Within MS2, Hf2N2O (#13) (remark: doubtful: it includes the strain energy of another functional's geometry) is found to have a formation energy from the elements of -2.3 eV per atom.